Computed values

With DFT (r2SCAN), we obtain for a neutral At_Sr center in Sr2PAt in R-3m (28-atom host supercell) a mean outward shift of the defect site's first shell of neighbours of 0.247 Å and a largest shift of a host atom of 0.254 Å.
With DFT (r2SCAN), we obtain for a neutral La_Au center in LaAuAl in Imm2 (24-atom host supercell) a mean outward shift of the defect site's first shell of neighbours of 0.163 Å and a largest shift of a host atom of 0.339 Å.